DFT results

At the r²SCAN level, Hf3Mo2N3 (space group I4/mmm) shows a calculated density of 12.50 g/cm3, a cohesive energy of the solid of 7.07 eV atom⁻¹ and an electronic density of states at the Fermi level N(EF) of 0.19 per eV per atom.

According to r²SCAN+rVV10, Ag2S3O6 (space group C2/c) has a calculated density of 4.25 g/cm3 and a cohesive energy of the solid of 3.85 eV atom⁻¹.

According to r²SCAN, orthorhombic Ti2NbAl has a calculated density of 5.34 g/cm3, a cohesive energy of the solid of 5.15 eV atom⁻¹ and an electronic density of states at the Fermi level N(EF) of 0.706 per eV per atom.

According to r²SCAN+rVV10, KNa3Cr4Te8 (space group R-3m) has a calculated density of 5.27 g/cm3, an energy relative to the most stable decomposition products of 47 meV atom⁻¹ and a cohesive energy of the solid of 3.18 eV atom⁻¹.

According to r²SCAN+U, Zr2MoO6 (space group P-1) has a calculated density of 6.08 g/cm3 and an energy relative to the most stable decomposition products of 74 meV atom⁻¹.

At the r²SCAN+rVV10 level, YNbPd2Se5 (space group C2/m) shows a calculated density of 6.77 g/cm3, an energy relative to the most stable decomposition products of 181 meV atom⁻¹, a cohesive energy of the solid of 4.64 eV atom⁻¹ and an electronic density of states at the Fermi level N(EF) of 0.39 per eV per atom.

At the r²SCAN+U level, copper titanate (space group Cc) shows a calculated density of 5.14 g/cm3 and an energy relative to the most stable decomposition products of 76 meV atom⁻¹.

According to r²SCAN, TiFeAl (space group Imma) has a calculated density of 5.03 g/cm3, an energy relative to the most stable decomposition products of 22 meV atom⁻¹, a cohesive energy of the solid of 4.66 eV atom⁻¹ and an electronic density of states at the Fermi level N(EF) of 0.52 per eV per atom.

According to r²SCAN, PtGa (space group P213) has a calculated density of 14.78 g/cm3, an energy relative to the most stable decomposition products of 32 meV atom⁻¹, a cohesive energy of the solid of 4.94 eV atom⁻¹ and an electronic density of states at the Fermi level N(EF) of 0.21 per eV per atom.

According to r²SCAN, KBaNiIrO6 (space group C2/m) has a calculated density of 6.48 g/cm3, an energy relative to the most stable decomposition products of 38 meV atom⁻¹ and a cohesive energy of the solid of 4.73 eV atom⁻¹.

According to r²SCAN+rVV10, TiV2S7 (space group P-1) has a calculated density of 3.37 g/cm3, an energy relative to the most stable decomposition products of 23 meV atom⁻¹, a cohesive energy of the solid of 4.71 eV atom⁻¹ and an electronic density of states at the Fermi level N(EF) of 0.12 per eV per atom.

According to r²SCAN, Li6Cu5AuAs2OCl2 (space group P4/mmm) has a calculated density of 5.45 g/cm3, a cohesive energy of the solid of 3.53 eV atom⁻¹ and an electronic density of states at the Fermi level N(EF) of 0.196 per eV per atom.

At the r²SCAN level, Ti2Nb3C (space group P-1) shows a calculated density of 6.87 g/cm3, an energy relative to the most stable decomposition products of 24 meV atom⁻¹, a cohesive energy of the solid of 6.40 eV atom⁻¹ and an electronic density of states at the Fermi level N(EF) of 0.96 per eV per atom.

At the r²SCAN+U level, Li2FeO3 (space group P21/c) shows a calculated density of 3.88 g/cm3 and an energy relative to the most stable decomposition products of -1 meV atom⁻¹.

At the r²SCAN level, Y3WN5 (space group P3121) shows a calculated density of 6.69 g/cm3, an energy relative to the most stable decomposition products of 103 meV atom⁻¹ and a cohesive energy of the solid of 6.37 eV atom⁻¹.

At the r²SCAN+rVV10 level, TiO(NO3)2 (space group P21/m) shows a calculated density of 2.60 g/cm3, an energy relative to the most stable decomposition products of 20 meV atom⁻¹ and a cohesive energy of the solid of 4.62 eV atom⁻¹.